Simulation summary

Calculations on Ge on Al's site next to Ti on Al's site in wurtzite AlN (P63mc) (charge -1, spin 1/2, about Cs symmetry, nucleus: Al with 4 N at 1.80 to 1.91 Å, 3.05 Å from the atom with the most spin, mean of 2 alike) with PBEsol on HSE06 geometries (remark: the isotropic part lacks core polarization) yield an isotropic hyperfine parameter a for ²⁷Al of -1.47 MHz and a ²⁷Al anisotropic hyperfine constant b (A∥ = a + 2b) of 0.48 MHz.
Calculations on Pd at the Al position (PdAl) in sapphire (Al$_{2}$O$_{3}$) (charge -1, spin 1, about C3 symmetry, nucleus: Al with 6 O at 1.89 to 1.95 Å, 2.68 Å from the atom with the most spin) with DD-PBE0 on HSE06 geometries (remark: the isotropic part lacks core polarization) yield an isotropic hyperfine parameter a for ²⁷Al of -3.10 MHz and a ²⁷Al anisotropic hyperfine constant b (A∥ = a + 2b) of 0.73 MHz.